{"compound": "Si vacancy near the interface of HfO2/SiO2 on Si0.75Ge0.25(001) strained to Si", "system": "7.3 Å into the Si0.75Ge0.25 from interface 1, the upper (001) face of Si0.75Ge0.25 against SiO2, at a site bonded to 2 Ge + 2 Si", "method": "HISS", "remark": "one site in one model; one charge is only metastable; a nearby site is lower; a lower state of another sort isn't counted; not converged with the cell's size; the same calculation in HSE06 missed its lab check", "thermodynamic charge-state transition energy (+2/+1) from the valence band top of Si0.75Ge0.25 [eV]": -0.25}
{"compound": "H_i near the interface of Si0.75Ge0.25 pseudomorphically grown on Si(001)", "system": "8.3 Å deep in Si0.75Ge0.25 from interface 1, bonded to 2 Si in the +1 charge state and to 1 Si in the -1 state", "method": "HSE06", "remark": "one site in one model; this method missed its lab check", "thermodynamic charge-state transition energy (+1/-1) from the valence band top of Si0.75Ge0.25 [eV]": 0.46, "Ec − E(+1/-1), Si0.75Ge0.25 [eV]": 0.45, "energy of the +1/-1 charge transition level above the valence-band maximum of silicon [eV]": 0.72, "CTL (+1/-1) depth below the Si CBM [eV]": 0.40}
{"compound": "N dangling bond (backed by two Si) near the interface of nitrided SiO2 on Si0.75Ge0.25(110) strained to Si", "system": "distance from interface 2 into the Si0.75Ge0.25: 0.2 Å", "method": "r2SCAN", "remark": "one site in one model; one charge is only metastable; the defect moves or rebonds away from this site; the same calculation in HSE06 failed its lab check on Si and SiC", "thermodynamic charge-state transition energy (0/-1) from the valence band top of Si0.75Ge0.25 [eV]": 0.86}